Crystal & Symmetry & System & Functional & Remark & Result & experiment \\
\hline
rhombohedral Bi(10$\bar{1}$1) & R$\bar{3}$m, no. 166 & d$_{slab}$ = 7.5 Å & DFT (PBE) & - & electronic DOS in a window of about ±0.2 eV centered on the Fermi energy 0.183 states/eV per atom & - \\
HfSnO$_4$(100) & Cmmm, no. 65 & d$_{slab}$ = 6.8 Å & HSE06@PBE & - & electron affinity χ 5.5 eV & - \\
WMoSTe$_3$ & Pmc2$_1$, no. 26 & free-standing 2D crystal, layer number N = 1 & HSE06@PBE & doubtful & electron affinity χ 3.2 eV & - \\
ZrTi$_4$N$_5$ & I4/m, no. 87 & - & PET-OMAD-S (machine-learned potential) & - & E$_{form}$ -1.9 eV per atom & - \\
BAlAsSb & Pmm2, no. 25 & - & DFT (PBEsol) & - & lattice constant a 3.781 Å; unit-cell parameter b 3.846 Å; cell parameter along the c axis 5.668 Å & - \\
GeSi$_7$ & Pm, no. 6 & $\mathrm{H_{i}}^{0}$ defect, 32-atom simulation cell, Ge-rich chemical potentials & RPBE & doubtful: it includes the strain energy of another functional's geometry & energy of formation 1.7 eV & - \\
HfO2 & P42/nmc & (100) surface, 10.8 Å film & DFT-LDA & - & electron affinity χ 2.5 eV & HfO2 (phase not stated): electron affinity = 2.7 eV \\
α-quartz GeO2 & P3221 & (0001) surface, 15.2 Å film & DFT (PBE) & - & ionization potential 8.4 eV & - \\
Cd$_2$AsP$_3$ & C2, no. 5 & $\mathrm{Cd_{i}}^{0}$ defect, 24-atom supercell & r2SCAN meta-GGA & - & greatest distance moved by any host atom 0.215 Å & - \\
Pd2InAs & Pmn21 & (100) surface, 3.5 Å film & DFT-LDA & - & average nearest-neighbour interatomic distance 2.480 Å; slab thickness d between the centres of the outermost atoms 2.689 Å; shortest interatomic contact 2.422 Å & - \\
ScAlO$_3$ & C2/m, no. 12 & - & DFT (PBEsol) & - & calculated band-gap energy 4.0 eV & - \\
SnGeSi$_2$O$_8$ & Immm, no. 71 & - & vdW-DF & - & mixing energy relative to GeSiO$_4$ and SnSiO$_4$ in the Cmmm structure 21.46 meV/atom & - \\
NaGdSSe & R3m, no. 160 & - & SevenNet-0 (machine-learned potential) & - & G$_H$ 20.61 GPa; E$_{VRH}$ 52.36 GPa; elastic modulus C$_{11}$ 77.20 GPa; elastic modulus C$_{12}$ 26.23 GPa; elastic modulus C$_{13}$ 21.88 GPa; elastic modulus C$_{33}$ 53.76 GPa & - \\
Ta$_4$NbN$_5$ & Amm2, no. 38 & - & DFT (PBE) & - & electronic DOS in a window of about ±0.4 eV centered on the Fermi energy 0.069 states/eV per atom & - \\
LaYO$_3$(010) & C2/m, no. 12 & d$_{slab}$ = 5.7 Å & DFT (PBEsol) & - & ionization potential 3.9 eV & - \\
wurtzite BP(10$\bar{1}$0) & - & d$_{slab}$ = 11.0 Å & PET-OMAD-S (machine-learned potential) & - & γ$_{surf}$ 1.7 J m⁻² & - \\
CdZnO$_2$(010) & Pmc2$_1$, no. 26 & d$_{slab}$ = 6.0 Å & DFT (PBEsol) & - & calculated band-gap energy 1.1 eV & - \\
GaAlO$_3$ & R32, no. 155 & $\mathrm{Vac_{Ga}}^{0}$ defect, 40-atom supercell & DFT (PBE) & - & cell spin magnetic moment 2.998 μB; largest local magnetic moment (spin contribution) 0.406 μB & - \\
Sn$_2$GeSiO$_8$ & Cmmm, no. 65 & $\mathrm{H_{i}}^{0}$ defect, 24-site supercell, all Δμ = 0 relative to the elemental phases & DFT (PBEsol) & - & energy of formation 1.0 eV & - \\
RuPdGe2 & Pmn21 & (010) surface, 11.6 Å film & PW91 & doubtful: it includes the strain energy of another functional's geometry & γ$_{surf}$ 1.9 J m⁻² & - \\
Zr$_3$Ag & Pm$\bar{3}$m, no. 221 & $\mathrm{Vac_{Zr}}^{0}$ defect (site 2 of 2), 32-atom supercell & r2SCAN meta-GGA & - & average nearest-neighbor outward relaxation at the defect site -0.068 Å; greatest distance moved by any host atom 0.135 Å & - \\
PtPdGeSi & Pmn2$_1$, no. 31 & $\mathrm{Bi_{Si}}$ defect, dopant: Bi, 25% & r2SCAN meta-GGA & - & electronic DOS in a window of about ±0.4 eV centered on the Fermi energy 0.309 states/eV per atom & - \\
VMoO2 & P-3m1 & (10-10) surface, 9.5 Å film & DFT (PBE) & doubtful & calculated band-gap energy 0.0 eV & - \\
HfSe$_2$ & - & $\mathrm{P_{Se}}$ defect in a sheet, dopant: P, 3.12% & DFT (PBE) & - & electron work function 5.4 eV & - \\
In$_4$NAs$_2$Sb & Pmm2, no. 25 & - & DFT-LDA & - & electronic DOS in a window of about ±0.4 eV centered on the Fermi energy 0.179 states/eV per atom & - \\
Sc2GaN3 & Cmc21 & - & AM05 & - & calculated band-gap energy 0.9 eV & - \\
LuGaO3 & C2/m & neutral O vacancy (site 2 of 3), 30-atom cell, from the pure elements & DFT (PBEsol) & doubtful & energy of formation 5.0 eV & - \\
Ru9Hg3B2C & P-3m1 & - & MS2 & doubtful: it includes the strain energy of another functional's geometry & E$_{form}$ 0.4 eV per atom & - \\
fluorite-type PtSn$_2$(111) & - & d$_{slab}$ = 3.7 Å & WC & - & electron work function 4.0 eV & - \\
Sr$_2$TiSnO$_6$(100) & I4/m, no. 87 & d$_{slab}$ = 8.5 Å & DFT (PBE) & - & average nearest-neighbour interatomic distance 2.057 Å; slab thickness d between the centres of the outermost atoms 7.915 Å; shortest interatomic contact 1.765 Å & - \\
HfZrO$_4$(100) & Cmmm, no. 65 & d$_{slab}$ = 10.3 Å & HSE06 hybrid DFT & - & electron affinity χ 3.9 eV & - \\
OsSe2 & Pa-3 & (001) surface, 11.9 Å film & PET-OMAD-S (machine-learned potential) & - & γ$_{surf}$ 1.2 J m⁻² & - \\